Simulation summary

When monoclinic C10H10Cl2N2S2Zn [C2/c] is calculated with r2SCAN+rVV10 shifted to the HSE06 gap, the n(589 nm) at 46° from c is 1.68, the refractive index at 589 nm for light polarized along b is 2.00 and the refractive index n at 25° from [100] (λ = 589 nm) is 2.20.